orthorhombic molybdenum mononitride (Pnma, no. 62), Co diffusing interstitially, axes b < c < a by DFT-r2SCAN → Bader charge of Co (at the transition state) 0.04 e, magnetic moment of Co (at the transition state) 0.0 μB, relaxation volume (at the transition state) 17.0 Å³, shortest Co-N distance (at the transition state) 1.67 Å, shortest Co-Mo distance (at the transition state) 2.11 Å
single Co atom on unsupported pristine trigonal-prismatic (1H) monolayer WSe₂ at 2% equibiaxial tensile strain, at its landing site by r2SCAN+rVV10 → Bader charge of Co 0.35 e, Hirshfeld moment of Co 1.21 μB, net spin moment 1 μB, shortest Co-Se distance 2.23 Å, shortest Co-W distance 2.54 Å
bare CoSi₂(111) slab whose topmost trilayer is Si–Co–Si, surface Co atom (bonded to 7 Si, and to Cl of the adsorbate; 0.5 Å below the adsorbate-free surface's top heavy atom) beside reacted SiHCl3 (split into Cl2Si (on Co and Si), H (on Si) and Cl (on Co and Si)), surface concentration Γ = 0.91 nm⁻² by r2SCAN on r2SCAN+rVV10 geometries (remark: other products may be lower) → Bader charge of Co (ground state) -0.80 e, Bader charge of Co (with the core hole, counting its charge) -0.55 e
bare Co(0001), surface Co atom (bonded to 9 Co, and to O of the adsorbate; 0.2 Å above the adsorbate-free surface's top heavy atom) beside intact adsorbed HCOOH, coverage 1.19 per nm² by r2SCAN on r2SCAN+rVV10 geometries → Bader charge of Co (ground state) 0.18 e, Bader charge of Co (with the core hole, counting its charge) 0.07 e, local spin moment of Co (ground state) 1.84 μB, local spin moment of Co (with the core hole) 0.56 μB
an extra Co atom in organosilicate glass (SiCOH) with two methyl groups to three Si, charge +2, mean over cells' lowest sites by DFT-r2SCAN (remark: the glass is a bond-switching model) → Bader charge of Co 1.41 e, net spin moment 3 μB
cubic niobium monocarbide (Fm-3m, no. 225), Co diffusion by exchange with a vacancy, substituting for C, as a complex with a vacant C site by DFT-r2SCAN → Bader charge of Co (in the lowest state) -1.17 e, magnetic moment of Co (in the lowest state) 0.0 μB, relaxation volume (in the lowest state) 6.2 Å³, shortest Co-Nb distance (in the lowest state) 2.34 Å
an extra Co atom in hydrogenated amorphous silicon nitride (SiN:H) with 20% H, charge +1, mean over cells by DFT-r2SCAN (remark: the glass is a bond-switching model) → Bader charge of Co (at the start of migration) 0.70 e, net spin moment (at the start of migration) 2 μB, distance from Co to its nearest atom (at the start of migration) 1.70 Å, strain energy of the glass (at the start of migration) 1.15 eV
single Co atom on Se-deficient freestanding monolayer GaSe, one Se atom removed from the top surface, relaxed adsorption geometry, approach from above by r2SCAN+rVV10 → Bader charge of Co -0.08 e, Hirshfeld moment of Co 1.48 μB, net spin moment 1 μB, shortest Co-Ga distance 2.36 Å
TiC (Fm-3m), Co migration by the vacancy mechanism, on C's site, paired with a vacancy of C by DFT-r2SCAN → Bader charge of Co (at the transition state) -0.50 e, magnetic moment of Co (at the transition state) 0.57 μB, relaxation volume (at the transition state) 14.4 Å³, shortest Co-C distance (at the transition state) 1.87 Å, shortest Co-Ti distance (at the transition state) 2.12 Å
W (Im-3m), Co on W's site at the top of the slip by 1/2[11-1] on (112) by DFT-r2SCAN → Bader charge of Co (on the site nearest the fault plane) -0.32 e, distance from Co to its nearest atom (on the site nearest the fault plane) 2.58 Å, Bader charge of Co (far from the fault) -0.10 e, distance from Co to its nearest atom (far from the fault) 2.735 Å, relaxation volume (far from the fault) -3.4 Å³
cubic elemental silver (Fm-3m, no. 225), Co_Ag at the ISF on the (111) plane by DFT-r2SCAN → Bader charge of Co (on the site nearest the fault plane) 0.31 e, distance from Co to its nearest atom (on the site nearest the fault plane) 2.84 Å, Bader charge of Co (far from the fault) 0.32 e, distance from Co to its nearest atom (far from the fault) 2.857 Å, relaxation volume (far from the fault) -4.4 Å³
bare α-Al2O3(0001), Co atom (bonded to 7 C) of intact adsorbed CoCp(CO)2, coverage 0.73 per nm² by r2SCAN on r2SCAN+rVV10 geometries (remark: less sure, as electrons probably drifted into a level that the hole pulls down) → Bader charge of Co (with the core hole, counting its charge) 0.49 e, adsorbate's gain of Bader electrons with the core hole (which overstates the charge transfer) 0.18
an extra Co atom in amorphous CaMgSi2O6, charge +2, mean over cells' lowest sites by DFT-r2SCAN (remark: a learned potential made the glass) → Bader charge of Co 1.34 e, net spin moment 3 μB
borosilicate glass (4 B : 15 Si) with a single Co interstitial, q = +1, ensemble mean over amorphous models, lowest-energy site in each by DFT-r2SCAN (remark: the glass is a bond-switching model) → Bader charge of Co 0.80 e, net spin moment 2 μB
interstitial Co in amorphous Al₂O₃, +2 charge state, average over supercells by DFT-r2SCAN (remark: a learned potential made the glass) → Bader charge of Co (at the transition state of migration) 1.24 e, net spin moment (at the transition state of migration) 3 μB, distance from Co to its nearest atom (at the transition state of migration) 1.84 Å, strain energy of the glass (at the transition state of migration) 4.05 eV
tetragonal Nb₄N₃ (I4/mmm, no. 139), Co diffusion by exchange with a vacancy, substituting for Nb, as a complex with a vacant Nb site by DFT-r2SCAN → Bader charge of Co (in the lowest state) 0.37 e, magnetic moment of Co (in the lowest state) 1.96 μB, relaxation volume (in the lowest state) -5.5 Å³, shortest Co-N distance (in the lowest state) 2.23 Å, shortest Co-Nb distance (in the lowest state) 2.83 Å
an extra Co atom in amorphous Si3N4, charge -1, mean over cells' lowest sites by DFT-r2SCAN (remark: a learned potential made the glass; the guest binds to a flaw of the glass in some cells) → Bader charge of Co 0.32 e, net spin moment 1.5 μB
clean (010)-oriented NiSi surface (Pnma convention, b shorter than a and c), Co atom (bonded to 4 C, and to 2 Si and 2 Ni of the surface) of intact adsorbed CoCp(CO)2, surface concentration Γ = 0.89 nm⁻² by r2SCAN on r2SCAN+rVV10 geometries (remark: the thin slab distorts; the surface is metastable, as it has a lower form; partly dissociated, with a bond stretched by over 18%; a bond of the surface opens) → Bader charge of Co (ground state) 0.23 e, Bader charge of Co (with the core hole, counting its charge) 0.16 e, adsorbate's gain of Bader electrons with the core hole (which overstates the charge transfer) 0.90
single Co atom on freestanding 1T-HfS₂ monolayer with one S vacancy in the top S layer, relaxed adsorption geometry, approach from above by r2SCAN+rVV10 → Bader charge of Co -0.05 e, shortest Co-S distance 2.39 Å, shortest Co-Hf distance 2.68 Å
tetragonal Ti₂CN (I4₁/amd, no. 141), Co incorporated on the Ti sublattice, chemically ordered alloy by DFT-r2SCAN → Bader charge of Co 0.89 e, magnetic moment of Co 1.90 μB, relaxation volume -0.7 Å³, shortest Co-C distance 2.03 Å, shortest Co-N distance 2.22 Å
TaSi2 (P6222), Co migration by the vacancy mechanism, on Si's site, paired with a vacancy of Si by DFT-r2SCAN → Bader charge of Co (in the lowest state) -0.14 e, magnetic moment of Co (in the lowest state) 1.36 μB, relaxation volume (in the lowest state) -2.3 Å³, shortest Co-Si distance (in the lowest state) 2.47 Å, shortest Co-Ta distance (in the lowest state) 2.52 Å
NiAl (Pm-3m), Co on Al's site by DFT-r2SCAN → Bader charge of Co 0.14 e, magnetic moment of Co 1.92 μB, relaxation volume -1.2 Å³, shortest Co-Ni distance 2.48 Å, shortest Co-Al distance 2.84 Å
cubic IrAl (Pm-3m, no. 221), Co substituting for Ir at the (110) antiphase boundary, 1/2[1-11] shift, after a sideways translation away from the ideal geometry by DFT-r2SCAN → Bader charge of Co (on the site nearest the fault plane) -1.06 e, distance from Co to its nearest atom (on the site nearest the fault plane) 2.507 Å, Bader charge of Co (far from the fault) -0.95 e, distance from Co to its nearest atom (far from the fault) 2.531 Å, relaxation volume (far from the fault) -2.9 Å³
cubic zirconium mononitride (Fm-3m, no. 225), Co diffusion by exchange with a vacancy, substituting for N, as a complex with a vacant N site by DFT-r2SCAN → Bader charge of Co (in the lowest state) -1.89 e, magnetic moment of Co (in the lowest state) 0.0 μB, relaxation volume (in the lowest state) 9.9 Å³, shortest Co-Zr distance (in the lowest state) 2.35 Å